First-principles data

Calculations on TiRhIrIn (F-43m) with r2SCAN yield a volume of 16 Å³ per atom.
Calculations on YGa2AlAs4 (I-42m) with PET-OMAD-S (machine-learned potential) yield a volume of 25 Å³ per atom.